Computed values

| Formula | Theory | d_TS(ad–Zn), shortest, lowest-barrier hop [Å] | h_TS of the easiest hop (zero at the clean surface's outermost atom) [Å] | net Bader charge at the saddle point of the lowest-energy hopping path [e] | abs(m_s) of the adatom from Hirshfeld partitioning, saddle point of the lowest-barrier hop [μ_B] |
|---|---|---|---|---|---|
| single C adatom on the Zn(0001) surface | r²SCAN+rVV10 | 1.90 | 1.47 | -1.05 | 0.00 |